{"compound": "V8Cr2O15F5", "space_group": "Amm2", "method": "PBE+U", "unit-cell parameter a [Å]": 15.03, "unit cell dimension b [Å]": 6.409, "c [Å]": 6.904}
{"compound": "tetragonal Ru2Si3", "space_group": "P-4c2", "system": "-3% uniaxial strain along [001]", "method": "PBEsol", "unit-cell parameter a [Å]": 5.599, "c [Å]": 8.580, "ρ_calc [g/cm3]": 7.072, "mean nearest-neighbour (NN) spacing [Å]": 2.313, "shortest Ru–neighbor distance in the first coordination shell [Å]": 2.289, "d_max from Ru to its first coordination shell [Å]": 3.018, "observed": "unstrained Ru2Si3 (tetragonal, P-4c2): a = 5.52 Å, density = 6.96 g/cm³ (300 K)"}
{"compound": "NbPtSe2Te2", "space_group": "P2/m", "system": "at p = 0.5 GPa", "method": "PBE+D3(BJ)", "unit-cell parameter a [Å]": 5.735, "unit cell dimension b [Å]": 3.677, "c [Å]": 6.736, "ρ_calc [g/cm3]": 8.204, "mean nearest-neighbour (NN) spacing [Å]": 2.631, "shortest Te–neighbor distance in the first coordination shell [Å]": 2.691}
{"compound": "Ga3B3N5As", "space_group": "Cm", "system": "+2.4% uniaxial strain along [100]", "method": "PBEsol", "unit-cell parameter a [Å]": 13.38, "unit cell dimension b [Å]": 2.973, "c [Å]": 7.003, "ρ_calc [g/cm3]": 4.761, "mean nearest-neighbour (NN) spacing [Å]": 1.645, "shortest N–neighbor distance in the first coordination shell [Å]": 1.382}